- InP (F-43m) with Ca replacing 1.56% of the In atoms (3.1×10²⁰ cm⁻³), periodically arranged neutral impurities, cell dimensions from r2SCAN+rVV10 for the undoped crystal, no spin-orbit interaction: r2SCAN (remark: not checked against measurements) theoretical bandgap of the undoped material 1.076 eV
- decomposition of Si3H8* to SiH3SiHSiH3* + H* over Co/Si-terminated CoSi(100) in the presence of coadsorbed CO (3.4 nm⁻²), surface cell area 1.17 nm²: optB88-vdW//rev-vdW-DF2 (remark: the same calculation in rev-vdW-DF2 missed its lab check on clean surfaces' barriers; the barrier may be too low, as DFT didn't follow the whole path) transition-state level on the energy profile, with the gas-phase reactant as zero -2.10 eV
- cubic Ir [Fm-3m], cleavage fracture along a (111) sheet of He_i defects, Γ_He = 3.91 nm⁻² (1 per 4 primitive 2D cells), cell charge q = 0, cut between atomic planes spaced by 2.22 Å, post-cleavage state with He on the geometry-optimized surface: r2SCAN vacuum work function (of the face with He) 5.49 eV
- near-interface Si-O bond in monoclinic HfO2(001) on a-SiO2, 0.6 Å into the amorphous SiO2 from interface 1, total charge 0, reaction: Si-O + HF → Si-F + H-O: r2SCAN + harmonic transition-state theory (remark: one path at one site in one model; the bonds that change differ from those named; an end point may not be fully relaxed; the path dips below its end; only H's modes are counted, with one too many at the saddle; no tunnelling; not checked against measurements) deuterium kinetic isotope effect (kH/kD) for the backward reaction at 125 °C 1.4, deuterium kinetic isotope effect (kH/kD) for the backward reaction at 400 °C 1.2
- O diffusion along the W(110)/N-terminated TiN(111) coincidence interface, 14:13 coincidence cell, rotation angle 0.8°, TiN strained by 0.8% and -2.2%: PBEsol (remark: the same calculation in r2SCAN missed its lab check; an idealized interface) E_seg relative to the most stable bulk W site (negative = bound) -2.32 eV
- non-crystalline In-Zn oxide of metal composition In:Zn = 1:2, Zn atom (bonded to 4 O; 3.95 Å from the defect) at an O vacancy with one H 4.2 Å away (charge -1; as H on metal; the missing O was bonded to 2 In and 2 Zn; the metals nearest to the vacant site are In at 1.6 Å, Zn at 2.0 Å, Zn at 2.5 Å, In at 3.1 Å and Zn at 3.3 Å): r2SCAN (remark: not checked against measurements; a learned potential made the glass; it may ionize in a larger cell; metals trap two of the electrons, and in HSE06 such forms are almost never as stable as charge +1; without the cell's charged background, about 0.2 eV higher per unit of positive charge; with the core hole its sign may differ) Zn 1s BE shift (initial state only) vs. mean Zn BE of the defect-free film -0.27 eV, Zn 1s binding energy shift without final-state effects, relative to the same atom in the absence of the defect -0.05 eV
- vapor-phase protonolysis Rh(C5H4Et)(CO)2 + CH3SH → Rh(CH3S)(CO)2 + C5H5Et, EtCpH: 1-ethylcyclopentadiene: transition-state theory with Eckart tunneling on ωB97M-V//ωB97X-D3(BJ) (remark: this method missed its lab check on rates; part of the path wasn't followed, so the barrier may be higher) log10 k at 100 °C (high-pressure limit, k in cm³ molecule⁻¹ s⁻¹) -26.4, log10 k at 200 °C (high-pressure limit, k in cm³ molecule⁻¹ s⁻¹) -24.0, log10 k at 300 °C (high-pressure limit, k in cm³ molecule⁻¹ s⁻¹) -22.4, log10 k at 400 °C (high-pressure limit, k in cm³ molecule⁻¹ s⁻¹) -21.3
- InGaZnO4 (amorphous), O atom (bonded to 1 In, 1 Ga and 1 Zn; 2.15 Å from the defect) at interstitial H (charge -1; as a hydroxyl; nearest metals Ga at 2.6 Å, Ga at 2.7 Å, In at 2.9 Å, Ga at 3.0 Å and Ga at 3.4 Å): LAK on r2SCAN geometries (remark: such values missed their lab check; a learned potential made the glass; metals trap two of the electrons, and in HSE06 such forms are almost never as stable as charge +1; includes a lasting rearrangement of the glass; the sign means little, as η is near 1) ¹⁷O quadrupole coupling C_Q (eQV_zz/h) -5.27 MHz
- Si0.5Ge0.5(100)-(2×1), with one F on each dimer atom, etch step F2(g) → F (on a further Ge) + F (on its neighbour Si and the site's own Ge), with the surface's Si-Ge (the named bond) parted (the first reaction of F2 near the Ge-Si back bond of (*Si)2(*SiF)GeF), near the site: one Si atom starts bonded to Si at 2.35, Ge at 2.39, Ge at 2.40, Ge at 2.40 Å, 1.22 nm² cell: r2SCAN+rVV10 (remark: not checked against measurements; one random arrangement of the alloy) initial-state adsorption energy E_ads (negative values indicate binding) -0.28 eV, reaction energy relative to the separated reactants -5.06 eV
- non-crystalline Ga-Zn oxide of metal composition Ga:Zn = 1:1, Zn atom (bonded to 4 O; 3.78 Å from the defect) at an O vacancy (charge +2; the missing O was bonded to 2 Ga and 1 Zn; nearest metals Ga at 3.0 Å, Zn at 3.0 Å, Ga at 3.0 Å, Ga at 3.0 Å and Ga at 3.7 Å): r2SCAN (remark: such values missed their lab check; a learned potential made the glass; includes a lasting rearrangement of the glass) ⁶⁷Zn NMR quadrupolar coupling parameter C_Q 13.7 MHz, quadrupolar asymmetry 0.15
- a-SiO_x with x = 1.75 (simulation cell: Si40O70), reaction Si-Si + H2 → Si-H + H-Si of one molecule with one Si-Si bond, at one 2.37 Å Si–Si bond chosen for both a low-energy transition state and a low-energy product, with the attacked Si bonded to 3 O and 1 Si and the leaving Si bonded to 3 O and 1 Si at 107°, 110° and 112° to the bond: r2SCAN+rVV10 (remark: the glass is a bond-switching model) change in zero-point energy on forming the prereaction complex from the gas-phase molecule and the empty glass 0.05 eV, zero-point energy correction to the reaction energy (relative to the free gas and the empty glass) 0.24 eV
- a-In–Ga–Zn–O with cation ratio In:Ga:Zn = 2:1:2, O atom (bonded to 2 In and 2 Zn; 3.05 Å from the defect) at an O vacancy with one H 2.2 Å away (charge -1; as H on metal; the missing O was bonded to 3 In and 1 Ga; the metals nearest to the vacant site are Ga at 1.6 Å, In at 2.2 Å, In at 2.5 Å, In at 2.5 Å and Ga at 3.4 Å): r2SCAN (remark: such values missed their lab check; a learned potential made the glass; it may ionize in a larger cell; metals trap two of the electrons, and in HSE06 such forms are almost never as stable as charge +1) ¹⁷O quadrupole coupling C_Q (eQV_zz/h) 1.37 MHz, quadrupolar asymmetry 0.86
- HF2⁻ attack on cluster-modeled low-k organosilicate (Si(OH)3-CH3) in water with Si-C bond rupture, 4 extra explicit H2O, [etchant] = 1 M, associative pathway: LC-ωPBE-D3(BJ)/SMD//B3LYP-D4 (remark: this method missed its lab check; the change with temperature is unreliable) log₁₀(k_TST/s⁻¹) per bond (80 °C, [etchant] = 1 M) -12.9
- product-side complex in the gas-phase protolytic ligand exchange InHCl2 + H2 → InH2Cl + HCl, calculated as a singlet: PW6B95-D3(BJ)//ωB97X-D3(BJ) (remark: not checked against measurements) enthalpy minus the summed enthalpies of the isolated reactants, all at 298 K 71.3 kJ/mol
- fivefold site of GaF3(01-12), reaction Ga* + 3 F* + H2O(g) → Ga vacancy + GaF2(OH)(g) + HF(g) at a top Ga atom (originally bonded to 5 F), 2.01 nm² surface cell: ωB97M-V//r2SCAN+rVV10 (remark: r2SCAN+rVV10 missed its lab check on which materials etch) ΔE_overall per atom removed 4.71 eV
- (0001)-oriented wurtzite Zn0.67Mg0.33O between short-circuited silicon-terminated CoSi2(111) electrodes, 8 cation planes thick, ordered alloy with zigzag chains of the rarer cation, fluorite-type CoSi2 strained to fit the film, single domain: LDA on r2SCAN+rVV10 geometries (remark: the same calculation in r2SCAN+rVV10 missed its lab check; an electrode reconstructed; an interface reacted; a band edge is near the Fermi level in r2SCAN+rVV10, so carriers may spill into the film; includes any change in the interface's bonding) ferroelectric modulation of the electron barrier height (polarisation away from minus towards the electrode) -0.28 eV